Nb5C2 in C2/c | r2SCAN | magnetic moment: 0.00 μ_B/atom
ZnGdGe(10-14) surface in P63/mmc | r2SCAN | surface energy per unit area: 1.17 J m-2